We ran RPBE on Zn-doped Σ9 (221)[1-10] symmetric tilt grain boundary in bcc Mo (one solute atom per 0.89 nm²) (remark: the same calculation in r2SCAN missed its lab check) and found that its segregation energy from a substitutional site in bulk Mo (negative if bound) (most stable site) is -0.82 eV.